Calculations on Cu₇Ag (space group P6̄m2, hexagonal) (+0.75% (101̄0) biaxial strain) with TASK yield an electronic DOS in a window of about ±0.2 eV centered on the Fermi energy of 0.308 states/eV per atom.

Calculations on PtTaF₆ (space group C2/m, monoclinic) with rev-vdW-DF2 yield an electronic DOS in a window of about ±0.2 eV centered on the Fermi energy of 0.498 states/eV per atom.

With PBEsol, we obtain for Sr₂IrInO₆ (space group C2/m, monoclinic) (+1.5% (001) biaxial strain) an electronic DOS in a window of about ±0.2 eV centered on the Fermi energy of 0.493 states/eV per atom, a spin polarization around the Fermi energy of -78.31 %, a max. atomic spin moment m_s of 1.083 Bohr magnetons, an E(ε) − E(0) of 3.341 meV atom⁻¹ and a direction-averaged in-plane stress σ_ip (positive for tension) of 2.860 GPa.

With PBEsol, we obtain for CaLaRu₄Ge₄ (space group P4/mmm, tetragonal) an electronic DOS in a window of about ±0.2 eV centered on the Fermi energy of 0.515 states/eV per atom, an isotropic shear modulus μ (Hill approximation) of 57.28 GPa, an E_VRH of 148.7 GPa, a C11 of 204.9 GPa, a C12 of 92.36 GPa and a C13 of 86.81 GPa.

With vdW-DF-C09, we obtain for Nb8Cr (space group I4/mmm) an electronic DOS in a window of about ±0.2 eV centered on the Fermi energy of 1.356 states/eV per atom.

Calculations on NiRuCu₃ (space group Imm2, orthorhombic) (+1.12% [010]/[100] shear strain) with PBEsol yield an electronic DOS in a window of about ±0.2 eV centered on the Fermi energy of 0.921 states/eV per atom, an E(ε) − E(0) of 0.589 meV atom⁻¹ and a τ of 1.449 GPa.

With OFR2, we obtain for WMnFeGa (space group F-43m) an electronic DOS in a window of about ±0.2 eV centered on the Fermi energy of 0.115 states/eV per atom.

Calculations on MnOs6Ga (space group P-6m2) with r2SCAN+rVV10 yield an electronic DOS in a window of about ±0.2 eV centered on the Fermi energy of 0.994 states/eV per atom.

With r2SCAN, we obtain for RhInCu2 (space group Pmm2) (on the lattice of RhAgCu2) an electronic DOS in a window of about ±0.2 eV centered on the Fermi energy of 0.440 states/eV per atom, an isotropic shear modulus μ (Hill approximation) of 62.52 GPa, an E_VRH of 169.8 GPa, a Voigt-Reuss-Hill Poisson ratio ν_VRH of 0.358, a speed of sound (longitudinal, polycrystalline) of 5.177 km s⁻¹ and an aggregate shear-wave velocity V_S of 2.435 km s⁻¹.

With PBEsol, we obtain for CuCN₂ (space group R3̄m, rhombohedral) (uniaxial strain ε = -3% along [0001]) an electronic DOS in a window of about ±0.2 eV centered on the Fermi energy of 0.471 states/eV per atom, a mean magnitude of the group velocity on the Fermi surface of 4.020 10⁵ m/s, an E(ε) − E(0) of 8.261 meV atom⁻¹ and a σ (uniaxial, tension positive) of -8.749 GPa.

With WC, we obtain for Ta5C3Sb2 (space group R-3m) an electronic DOS in a window of about ±0.2 eV centered on the Fermi energy of 0.523 states/eV per atom.

Calculations on TiNi2Ga (space group P4/mmm) (+1.6% biaxial strain in the (001) plane, other dimensions held) with PBEsol yield an electronic DOS in a window of about ±0.2 eV centered on the Fermi energy of 0.816 states/eV per atom, a mean magnitude of the group velocity on the Fermi surface of 2.489 10⁵ m/s, an E(ε) − E(0) of 6.196 meV atom⁻¹ and a direction-averaged in-plane stress σ_ip (positive for tension) of 5.615 GPa.

Calculations on MoNb2AlC3 (space group R3m) with PBEsol yield an electronic DOS in a window of about ±0.2 eV centered on the Fermi energy of 0.334 states/eV per atom.

With LDA, we obtain for YPd₂ (space group Fd3̄m, cubic) an electronic DOS in a window of about ±0.2 eV centered on the Fermi energy of 0.475 states/eV per atom.

With LDA, we obtain for VSn₂SSe₅ (space group P3m1, trigonal) an electronic DOS in a window of about ±0.2 eV centered on the Fermi energy of 0.389 states/eV per atom, a spin polarization around the Fermi energy of 69.10 % and a max. atomic spin moment m_s of 1.366 Bohr magnetons.

Calculations on Pt₃CuAl₂ (space group P3m1, trigonal) (keeping the Ni₃CuAl₂ lattice) with HSE06 yield an electronic DOS in a window of about ±0.2 eV centered on the Fermi energy of 0.309 states/eV per atom.

With HSE06+D3(BJ), we obtain for TaSe₂ (space group R3̄m, rhombohedral) an electronic DOS in a window of about ±0.2 eV centered on the Fermi energy of 0.394 states/eV per atom.

Calculations on CeCuPb (space group P6₃/mmc, hexagonal) with r2SCAN (remark: doubtful: it relaxed to a cell whose proportions differ from the given one's by over 8%) yield an electronic DOS in a window of about ±0.2 eV centered on the Fermi energy of 0.246 states/eV per atom, a spin polarization around the Fermi energy of 53.92 % and a max. atomic spin moment m_s of 1.036 Bohr magnetons.

With r2SCAN, we obtain for Mg3Y3Au2Cu (space group P-62m) an electronic DOS in a window of about ±0.2 eV centered on the Fermi energy of 0.717 states/eV per atom.

With mBEEF, we obtain for Pd₅Ag₂Te (space group I4mm, tetragonal) (uniaxial strain ε = +1.2% along [001]) an electronic DOS in a window of about ±0.2 eV centered on the Fermi energy of 0.447 states/eV per atom.

Calculations on BaZn₂Bi₂ (space group I4/mmm, tetragonal) (uniaxial strain ε = +1.5% along [110]) with r2SCAN yield an electronic DOS in a window of about ±0.2 eV centered on the Fermi energy of 0.234 states/eV per atom.

With PBEsol, we obtain for Mo₂IrO₆ (space group P3̄m1, trigonal) (remark: not the ground state) an electronic DOS in a window of about ±0.2 eV centered on the Fermi energy of 0.337 states/eV per atom, a spin polarization around the Fermi energy of -48.69 %, an isotropic shear modulus μ (Hill approximation) of 98.26 GPa, an E_VRH of 265.0 GPa, a C11 of 411.4 GPa and a C12 of 243.8 GPa.

With PBEsol, we obtain for Mn4Cu3Al (space group Immm) (at 12 GPa) an electronic DOS in a window of about ±0.2 eV centered on the Fermi energy of 0.797 states/eV per atom.

Calculations on UCr₂ (space group Imma, orthorhombic) with PBEsol+SOC yield an electronic DOS in a window of about ±0.2 eV centered on the Fermi energy of 1.690 states/eV per atom.